NaInS2 (10-14) [R-3m]/Ge (110) [Fd-3m] | r²SCAN+rVV10 | work of separation W_sep 0.588 J m⁻² | smallest cross-interface atomic separation 2.41 Å | interface dipole barrier -0.998 eV
I4/mmm In(001) on Pmmn Cu3Ge(001) | r²SCAN+rVV10 | work of separation W_sep 1.57 J m⁻² | smallest cross-interface atomic separation 2.62 Å | work function of In minus that of Cu3Ge -0.494 eV